compound, symmetry, method, result
Rb2(HTe)(SeH), "Pm, #6", HSE06, calculated least direct gap 3.49 eV; calculated band gap with spin-orbit coupling 3.26 eV; calculated least direct gap with spin-orbit coupling 3.26 eV
CsPb2NiCl8, "P-1, #2", HSE06, calculated least direct gap 0.29 eV